Task: estimate the LDA result for a sheet of rhombohedral Sb2Te3 (R-3m) (1 layer).
Answer: E_vac − E_CBM 4.6 eV

Q: What does LDA give for a 2D slab of monoclinic MoSeTe (Cm, No. 8) (1 layer)?
A: The E_vac − E_CBM is 3.9 eV.

Task: estimate the PBEsol result for the (11-20) face of trigonal Cd2Be2S3Te (P3m1, No. 156) (5.9 Å film).
Answer: E_vac − E_CBM 3.7 eV

Task: estimate the PBEsol+D3(BJ) result for a (11-20) thin film of ordered GaAs0.5Sb0.5 (about 8 Å thick ({110} on the underlying cubic axes)).
Answer: E_vac − E_CBM 3.9 eV

Task: estimate the LDA result for a 2D slab of rhombohedral BiSbS3 (R3m, No. 160) (2 layers) (remark: doubtful).
Answer: E_vac − E_CBM 5.5 eV

Q: What does HSE06 give for the (100) face of orthorhombic K2PdAs2 (Cmcm, No. 63) (6.6 Å film)?
A: The E_vac − E_CBM is 1.2 eV.

Q: What does PBEsol give for the (010) face of cotunnite-type calcium difluoride (5.3 Å film)?
A: The E_vac − E_CBM is 1.5 eV.

Task: estimate the PBEsol result for the (100) face of tetragonal ordered Zr0.5Ti0.5O2 (I-4m2, No. 119) (3.9 Å film).
Answer: E_vac − E_CBM 3.6 eV

Task: estimate the PBEsol+D3 result for the (010) surface of RbAuBr3 (C2/m) (14.9 Å film).
Answer: E_vac − E_CBM 5.4 eV

Task: estimate the PBEsol result for the (11-20) face of rhombohedral SnGeSSe (R3m, No. 160) (6.0 Å film).
Answer: E_vac − E_CBM 4.1 eV

Q: What does HSE06@PBE give for the (010) surface of RbInBr4 (P21/c) (10.8 Å film)?
A: The E_vac − E_CBM is 4.1 eV.

Q: What does HSE06@PBE give for the (010) surface of InGa2P3 (Imm2) (11.8 Å film)?
A: The E_vac − E_CBM is 4.2 eV.

Task: estimate the HSE06@PBE result for a 2D slab of tetragonal germanium(II) oxide (P4/nmm, No. 129) (1 layer).
Answer: E_vac − E_CBM 3.0 eV

Q: What does LDA give for a 2D slab of rhombohedral BiSbSeTe2 (R3m, No. 160) (2 layers) (remark: doubtful)?
A: The E_vac − E_CBM is 4.8 eV.

Q: What does LDA give for the (111) face of cuprite dicopper oxide (7.5 Å film)?
A: The E_vac − E_CBM is 4.7 eV.
In the lab, Cu2O (cuprite, Pn-3m) shows an electron affinity of 3.1 eV (300 K, approximate).

Task: estimate the PBE+D3(BJ) result for a 2D slab of hexagonal ordered In0.5Ga0.5S (P63mc, No. 186) (2 layers) (remark: doubtful).
Answer: E_vac − E_CBM 4.8 eV

Task: estimate the optB86b-vdW result for the (11-20) face of hexagonal lanthanum oxysulphide (6.1 Å film).
Answer: E_vac − E_CBM 2.1 eV

Q: What does PBEsol give for the (11-20) face of rhombohedral B2NP (R3m, No. 160) (8.7 Å film)?
A: The E_vac − E_CBM is 4.7 eV.

Q: What does r2SCAN+D3(BJ) give for a 2D slab of monoclinic ordered Hf0.75Ti0.25S2 (P2/m, No. 10) (2 layers)?
A: The E_vac − E_CBM is 5.5 eV.

Task: estimate the PBE result for a 2D slab of Ge3Si3P4As2 (remark: doubtful).
Answer: E_vac − E_CBM 4.0 eV

Task: estimate the PBEsol+D3 result for the (010) surface of Si2N2O (Cmc21) (11.1 Å film).
Answer: E_vac − E_CBM 3.6 eV

Task: estimate the PBE result for the (11-20) face of CuPt-type In0.5Ga0.5P (4.1 Å film).
Answer: E_vac − E_CBM 3.6 eV

Task: estimate the PBEsol result for a (100) thin film of LaZnSbO (about 8 Å thick (on the ordered crystal's own axes), with P for the outermost Sb).
Answer: E_vac − E_CBM 2.2 eV

Q: What does PW91 give for the (001) surface of rock-salt ScN (Fm-3m) (4.5 Å film)?
A: The E_vac − E_CBM is 2.6 eV.

Q: What does optB88-vdW give for a sheet of HfSn2S4Se2 (Cm) (1 layer) (remark: doubtful)?
A: The E_vac − E_CBM is 5.9 eV.

Q: What does optB88-vdW give for the (010) face of orthorhombic TiPdSi2 (Pmc21, No. 26) (4.8 Å film)?
A: The E_vac − E_CBM is 4.5 eV.

Task: estimate the PBEsol result for the (110) face of zinc-blende mercuric telluride (9.3 Å film).
Answer: E_vac − E_CBM 4.3 eV
When HgTe (F-43m) is measured, the electron affinity is 5.5 eV.

Q: What does LDA give for a 2D slab of monoclinic ZnTiAs2S8 (C2, No. 5) (2 layers)?
A: The E_vac − E_CBM is 5.7 eV.

Task: estimate the PBEsol result for the (010) face of monoclinic ordered In0.5Ga0.5As (Cm, No. 8) (4.1 Å film).
Answer: E_vac − E_CBM 3.7 eV

Task: estimate the PW91 result for the (001) face of monoclinic zinc tungsten oxide (P2/c, No. 13) (10.0 Å film).
Answer: E_vac − E_CBM 4.4 eV

Task: estimate the HSEsol result for the (001) face of orthorhombic barium dihydride (7.8 Å film).
Answer: E_vac − E_CBM 0.9 eV

Q: What does PBEsol give for the (100) face of orthorhombic Cd2ZnTe3 (Imm2, No. 44) (6.7 Å film)?
A: The E_vac − E_CBM is 3.6 eV.